{"compound": "SrMnAuP", "space_group": "P4/nmm", "method": "r²SCAN", "shear modulus [GPa]": 30.6, "Young's modulus [GPa]": 78.1, "Poisson ratio": 0.28, "density [g/cm³]": 7.10, "hydrostatic bulk modulus [GPa]": 57.4, "universal anisotropy index": 0.37}
{"compound": "intermetallic Li2Mg8Ni", "space_group": "C2/m", "method": "r²SCAN", "field gradient Vzz (Li) [×10²¹ V/m²]": -0.02, "field gradient Vzz (Ni) [×10²¹ V/m²]": -1.13, "field gradient's asymmetry (Ni)": 0.67, "quadrupole coupling size (Ni) [MHz]": 4.41, "highest NQR line (Ni) [MHz]": 2.37}
{"compound": "Rb4B9Se9", "space_group": "P-1", "method": "r²SCAN", "hole mass (at 5° from [10−1]) [m_e]": 0.96, "hole mass (at 8° from [111]) [m_e]": 2.4, "hole mass (at 10° from [1−11]) [m_e]": 4.9}
{"compound": "rubidium niobium sulfide (Rb3Nb2S11)", "space_group": "P2_1/c", "method": "HSE06", "calculated least direct gap [eV]": 2.38, "calculated band gap with spin-orbit coupling [eV]": 2.37}
{"compound": "intermetallic Y3RuGa3", "space_group": "C2/m", "method": "r²SCAN", "plasma frequency [eV]": 2.24, "rms Fermi velocity [×10⁵ m/s]": 2.48, "resistivity times mean free path [×10⁻¹⁶ Ω m²]": 27.3, "lowest plasma frequency [eV]": 1.46, "highest plasma frequency [eV]": 3.10, "resistivity times mean free path along best axis [×10⁻¹⁶ Ω m²]": 15.1}
{"compound": "yttrium rhodium silicide (Y3Rh4Si4)", "space_group": "Immm", "method": "r²SCAN", "interband ε2 (3 eV)": 8.8, "interband ε2 (5 eV)": 7.4}
{"compound": "CsHIBr", "space_group": "Pm", "method": "r2SCAN+SOC", "valence spin splitting [meV]": 0.00, "conduction spin splitting [meV]": 0.00, "conduction spin splitting coefficient α [eV Å]": 0.06}
{"compound": "cesium lithium ruthenium hydride (Cs2LiRuH6)", "space_group": "P-3m1", "method": "r²SCAN", "electron mass (in the ab plane) [m_e]": 7.5, "electron mass (along c) [m_e]": 12}
{"compound": "cesium mercury molybdenum chloride (Cs2HgMoCl6)", "space_group": "R-3m", "method": "r2SCAN+U+rVV10", "volume [Å³ per atom]": 30.8}
{"compound": "intermetallic VCoRhPt", "space_group": "Pmmm", "method": "r²SCAN", "magnetic moment [μB per atom]": 0.20}
{"compound": "YCrSeO6", "space_group": "P-31c", "method": "HSE06", "calculated band gap [eV]": 3.81}
{"compound": "LiBC2O4F2·2H2O", "space_group": "P21/c", "method": "r2SCAN+rVV10", "formation energy [eV per atom]": -1.68}